Computed values

a shorted capacitor of wurtzite Al0.67Sc0.33N (0001) on Pt(111) and under Pd(111) (8 cation planes thick, ordered alloy with zigzag chains of the rarer cation, fcc Pt and fcc Pd strained to fit the film, abrupt single-domain model) was studied in r2SCAN+rVV10 (remark: not checked against measurements), where its lower principal strain of the bottom electrode to fit the film (positive if tensile) equals 1.3 %, its higher principal strain of the bottom electrode to fit the film (positive if tensile) equals 1.8 %, its lower principal strain of the top electrode to fit the film (positive if tensile) equals 2.2 % and its higher principal strain of the top electrode to fit the film (positive if tensile) equals 2.7 %.